Computed values

Within r2SCAN meta-GGA, rhombohedral In2S3 (R-3c) is found to have a lowest optical phonon at the zone centre (negative if imaginary) of 65.04 cm⁻¹.
tetragonal AlKO4Si (I-4) was studied in r2SCAN meta-GGA, where its lowest optical phonon at the zone centre (negative if imaginary) equals 77.76 cm⁻¹, its mean electronic relative permittivity equals 2.260, its long-wavelength refractive index (mean over directions) equals 1.503 and its birefringence (extraordinary less ordinary index) equals -0.003. As measured, AlKO4Si (kaliophilite) has a refractive index of 1.532 (at 589 nm) and a size of the birefringence of 0.005 (single crystal, at 589 nm).
CoPt2NiSi2 (R3m) (+1.5% biaxial strain in the (0001) plane, other dimensions held) was studied in SevenNet-0 (machine-learned potential) (remark: doubtful: it relaxed to a cell whose proportions differ from the given one's by over 8%), where its lowest optical phonon at the zone centre (negative if imaginary) equals 59.79 cm⁻¹.
Within SevenNet-l3i5+D3(BJ) (machine-learned potential), trigonal CdHgMg2Te4 (P3m1) (+1% biaxial strain in the (0001) plane) is found to have a lowest optical phonon at the zone centre (negative if imaginary) of 18.47 cm⁻¹.
Within r2SCAN meta-GGA, Tl2SnZn2Te4 (C2/m) (on the lattice of Cs2SnZn2Te4) is found to have a lowest optical phonon at the zone centre (negative if imaginary) of 14.69 cm⁻¹.
Within PET-OMat-S (machine-learned potential), hexagonal CuGeHf (P6_3/mmc) is found to have a lowest optical phonon at the zone centre (negative if imaginary) of 74.30 cm⁻¹.
hexagonal GeNi2 (P6_3/mmc) (+2% biaxial strain in the (0001) plane) was studied in PET-OMat-S (machine-learned potential), where its lowest optical phonon at the zone centre (negative if imaginary) equals 71.48 cm⁻¹.
cubic Al2HfRu (F-43m) was studied in DFT-LDA, where its lowest optical phonon at the zone centre (negative if imaginary) equals 153.8 cm⁻¹.
PdCuAsS (P4/nmm) was studied in MACE-MPA-0 (machine-learned potential), where its lowest optical phonon at the zone centre (negative if imaginary) equals -30.84 cm⁻¹.
orthorhombic BCa2Co2Si (Immm) (-3% biaxial strain in the (100) plane) was studied in PET-OMAD-S (machine-learned potential), where its lowest optical phonon at the zone centre (negative if imaginary) equals 100.3 cm⁻¹.
tetragonal Al2NbRh (P4/mmm) was studied in DFT (PBEsol), where its lowest optical phonon at the zone centre (negative if imaginary) equals 143.0 cm⁻¹, its resistivity from phonons at 300 K (in the basal plane) equals 10.81 μΩ cm, its resistivity from phonons at 300 K (along c) equals 15.96 μΩ cm, its electron-phonon coupling constant λ equals 0.251 and its electrons' mean free path at 300 K equals 13.04 nm.
Within r2SCAN meta-GGA, monoclinic CoNiPt2 (P2/m) (+2.4% biaxial strain in the (001) plane, other dimensions held) is found to have a lowest optical phonon at the zone centre (negative if imaginary) of 79.60 cm⁻¹.